Calculated properties

With PBE+D3(BJ), we obtain for a neutral sulfur-site vacancy (VS) in MoS2Se2Ta (P-6m2, No. 187) (supercell of 24 atoms) an average nearest-neighbor outward relaxation at the defect site of 0.165 Å and a maximum atomic displacement in the host lattice of 0.381 Å.
With r²SCAN, we obtain for a neutral scandium-on-germanium antisite defect (ScGe) (next to 4 Ga, 2 Ge, 4 Sc and 2 Zr) in Ga2Ge2ScZr (Amm2, No. 38) (supercell of 36 atoms) an average nearest-neighbor outward relaxation at the defect site of -0.002 Å and a maximum atomic displacement in the host lattice of 0.203 Å.
Calculations on a neutral carbon-site vacancy (VC) (next to 3 Nb and 3 Zr) in C2N2Nb3Zr (P3m1, No. 156) (supercell of 32 atoms) with r²SCAN yield an average nearest-neighbor outward relaxation at the defect site of 0.044 Å and a maximum atomic displacement in the host lattice of 0.059 Å.
Calculations on a neutral indium-on-selenium antisite defect (InSe) (site 3 of 3) in GaIn3SSe3 (P3m1, No. 156) (supercell of 32 atoms) with r²SCAN+D3(BJ) yield an average nearest-neighbor outward relaxation at the defect site of -0.069 Å and a maximum atomic displacement in the host lattice of 0.086 Å.
With PBE+D3(BJ), we obtain for a neutral gallium-on-selenium antisite defect (GaSe) in Ga2SSe (P-3m1, No. 164) (supercell of 32 atoms) an average nearest-neighbor outward relaxation at the defect site of -0.128 Å and a maximum atomic displacement in the host lattice of 0.128 Å.
With GGA-PBEsol, we obtain for a neutral cobalt-site vacancy (VCo) in CoNiSi4 (R-3m, No. 166) (supercell of 24 atoms) an average nearest-neighbor outward relaxation at the defect site of -0.044 Å and a maximum atomic displacement in the host lattice of 0.123 Å.
With PBE+D3(BJ), we obtain for a neutral selenium-site vacancy (VSe) in 2H-Se2W (P63/mmc, No. 194) (24-atom simulation cell, +0.8% equibiaxial strain parallel to (0001)) an average nearest-neighbor outward relaxation at the defect site of -0.077 Å and a maximum atomic displacement in the host lattice of 0.094 Å.
With GGA-PBEsol, we obtain for a neutral silicon-site vacancy (VSi) (site 1 of 2) in GeHfO8Si2 (C2, No. 5) (supercell of 24 atoms) an average nearest-neighbor outward relaxation at the defect site of 0.307 Å and a maximum atomic displacement in the host lattice of 0.381 Å.
With GGA-PBEsol, we obtain for a neutral antimony-site vacancy (VSb) in Ba2BiSb2 (C2/m, No. 12) (supercell of 25 atoms) an average nearest-neighbor outward relaxation at the defect site of -0.083 Å and a maximum atomic displacement in the host lattice of 0.506 Å.
Calculations on a neutral gallium-on-phosphorus antisite defect (GaP) (site 4 of 5) in Al4GaP5 (Cm, No. 8) (supercell of 30 atoms) with GGA-PBEsol yield an average nearest-neighbor outward relaxation at the defect site of 0.092 Å and a maximum atomic displacement in the host lattice of 0.173 Å.
Calculations on a neutral molybdenum-site vacancy (VMo) (site 1 of 2) in Mo3W2 (C2/m, No. 12) (supercell of 25 atoms) with GGA-PBEsol yield an average nearest-neighbor outward relaxation at the defect site of -0.018 Å and a maximum atomic displacement in the host lattice of 0.025 Å.
Calculations on a neutral In-on-Al antisite in InAlPSb (Pmm2) (32-atom cell) with GGA-PBEsol yield an average nearest-neighbor outward relaxation at the defect site of 0.138 Å and a maximum atomic displacement in the host lattice of 0.147 Å.
With GGA-PBE, we obtain for a neutral tungsten-on-titanium antisite defect (WTi) in TiW7 (P2/m, No. 10) (supercell of 32 atoms) an average nearest-neighbor outward relaxation at the defect site of -0.011 Å and a maximum atomic displacement in the host lattice of 0.018 Å.
Calculations on a neutral hydrogen-site vacancy (VH) (site 2 of 2) in AsCuH2O4 (Pna21, No. 33) (supercell of 32 atoms) with GGA-PBE yield an average nearest-neighbor outward relaxation at the defect site of 0.031 Å and a maximum atomic displacement in the host lattice of 0.599 Å.
Calculations on a neutral Th vacancy in YTh3 (Pm-3m) (32-atom cell) with r²SCAN yield an average nearest-neighbor outward relaxation at the defect site of 0.005 Å and a maximum atomic displacement in the host lattice of 0.033 Å.
With r²SCAN, we obtain for a neutral gallium-site vacancy (VGa) in GaP (R-3m, No. 166) (supercell of 28 atoms) an average nearest-neighbor outward relaxation at the defect site of 0.010 Å and a maximum atomic displacement in the host lattice of 0.500 Å.